* WTe2 [R3m]: rVV10 density 9.016 g/cm³, mean distance to the nearest neighbour 2.774 Å, lattice constant a 3.610 Å, lattice constant c 21.49 Å, mean distance from the W site to its 6 nearest neighbours 2.775 Å; vs observed: WTe2 (Pmn21): density 9.43 g/cm³
* orthorhombic HfO₈Sn₃ [Immm, orthorhombic]: GGA-PBE density 7.233 g/cm³, mean distance to the nearest neighbour 2.093 Å, lattice constant a 6.485 Å, lattice constant b 6.837 Å, lattice constant c 6.862 Å, mean distance from the Sn site to its 6 nearest neighbours 2.096 Å
* cubic ordered Zn₀.₂₅Cd₀.₇₅Te [P4̄3m, cubic], [110] axis strained uniaxially by -3.6%: DFT-LDA density 6.093 g/cm³, mean distance to the nearest neighbour 2.667 Å, shortest distance from Zn to its first shell of neighbours 2.602 Å, longest distance from Zn to its first shell of neighbours 2.619 Å, mean transverse strain 1.185 %
* monoclinic Fe₃Nd₂Ru₃Si₄ [P2/m, monoclinic]: GGA-PBEsol density 8.104 g/cm³, mean distance to the nearest neighbour 2.460 Å, lattice constant a 5.172 Å, lattice constant b 7.240 Å, lattice constant c 5.351 Å, β of the conventional cell 117.0 °
* orthorhombic IrSbTe [Pca2₁, orthorhombic]: GGA-PBEsol density 11.17 g/cm³, mean distance to the nearest neighbour 2.646 Å, lattice constant a 6.402 Å, lattice constant b 6.409 Å, lattice constant c 6.400 Å, mean distance from the Te site to its 4 nearest neighbours 2.703 Å; vs observed: IrSbTe (pyrite type, P213): density 11.2 g/cm³ (298 K, ordered, X-ray density)
* trigonal ReSSe [P3̄m1, trigonal]: PBE+D3(BJ) density 9.182 g/cm³, mean distance to the nearest neighbour 2.434 Å, lattice constant a 3.156 Å, lattice constant c 12.46 Å, mean distance from the Re site to its 6 nearest neighbours 2.471 Å
* tetragonal MoS₄Sn [P4̄m2, tetragonal]: GGA-PBEsol density 5.076 g/cm³, mean distance to the nearest neighbour 2.529 Å, lattice constant a 4.269 Å, lattice constant c 6.154 Å, mean distance from the Mo site to its 4 nearest neighbours 2.431 Å
* Mg3GeO4 [Cm]: rev-vdW-DF2 density 4.005 g/cm³, mean distance to the nearest neighbour 2.019 Å, lattice constant a 4.284 Å, lattice constant b 4.220 Å, lattice constant c 9.798 Å, β of the conventional cell 101.2 °